Computed values

At the PBEsol level, Ti39S40 [Cm] shows a volume of 14.4 Å³ per atom. At the HSE06 level, LiCuZnAl2S5 [C2221, orthorhombic] shows a volume of 19.3 Å³ per atom. According to r2SCAN+U, TiV4O12 [P213] has a bulk modulus of 62 GPa. According to r2SCAN, Sr2MgPt2 [Immm, orthorhombic] has a formation energy of -0.83 eV per atom. At the r2SCAN level, CaCu3Al2 [P6/mmm, hexagonal] shows a formation energy of -0.29 eV per atom. At the r2SCAN level, a NaSbSe2(210) slab [Fd-3m, cubic] (remark: perhaps lowered by a distortion) shows a surface energy of 0.20 J/m². At the r2SCAN level, SrAuAl [P-6m2] shows a bulk modulus of 52 GPa. At the r2SCAN level, a V4Mo3Tc(10-10) slab [R-3m, rhombohedral] shows a work function of 4.04 eV. At the HSE06 level, CsKBiS2 [Pc, monoclinic] shows a calculated least direct gap of 2.49 eV. According to r2SCAN+U, Mg7GeV15O31(OH) [P1, triclinic] (remark: the magnetic order is undecided) has a magnetic moment of 0.11 μB per atom. At the r2SCAN+rVV10 level, an ordered Sr0.5Ca0.5HfO3(100) slab [Pmn21, orthorhombic] shows a surface energy of 1.52 J/m². At the derived from HSE06, and from the study of self-trapping (r2SCAN, with the carrier's self-interaction removed), with any spin-orbit correction level, Sr2CeZrO6 [P21/c, monoclinic] shows a calculated band gap, with any spin-orbit shift, less the depth of the self-trapped electron's level of 2.62 eV. According to r2SCAN, monticellite (CaMgSiO4) [Pnma] has a formation energy of -3.22 eV per atom. Experimentally, it has a formation enthalpy of -2262.7 kJ/mol (monticellite, 298.15 K). According to r2SCAN+rVV10, CuCo4Pd2Te12 [C2/m] has a formation energy of -0.22 eV per atom. According to r2SCAN, MnFe3Ga2 [C2/c] has a largest atomic moment of 3.12 μB, a magnetisation of 1.54 T, a size of the spin polarisation at Fermi level of 11 % and a lead of parallel spins over the best other order of 74 meV per magnetic atom. According to r2SCAN+U, scaled to measurement, Ca4Pb4Mg4W3TeO24 [P1, triclinic] has an energy of Mn²⁺'s emission from r2SCAN+U of 1.60 eV. According to the study of adsorption in HSE06+D4 (starting from r2SCAN's structures), a M'-thulium orthotantalate(010) slab has an adsorption energy of OH by HSE06+D4 of 2.12 eV. According to r2SCAN+rVV10, Ge31MoAsTe7Se24 [Cm, monoclinic] has a volume of 23.9 Å³ per atom. According to r2SCAN, a single oxygen impurity atom in YZrN2 [R-3m, rhombohedral] has a heat of solution of O on N's site of -5.71 eV, a heat of solution of O on N's site at saturation of 0.63 eV and a change of volume by one atom of O on N's site of -0.2 Å³. According to r2SCAN, a RuSi2(20-3) slab [C2/m, monoclinic] has a work function of 4.37 eV. According to r2SCAN, CsTaSe3 [Cmc21, orthorhombic] has a volume of 31.8 Å³ per atom. At the r2SCAN level, Hf7N [P63/mmc, hexagonal] shows a volume of 19.8 Å³ per atom. According to r2SCAN, Ti6O11 [C2/m] has a bulk modulus of 187 GPa. According to r2SCAN, the (310) face of BeAl2O4 (beryllium aluminium oxide) [Fd-3m, cubic] (remark: may be polar) has a surface energy of 2.09 J/m².